CuGaAl (space group P4mm) by r2SCAN meta-GGA -> width of the spectral range with hyperbolic behavior 0.15 eV, metric chroma (C*) 6, L* 85, a* (CIE 1976 L*a*b*) -2, CIELAB yellow-blue coordinate b* -5, minimum plasma frequency over polarization directions 5.20 eV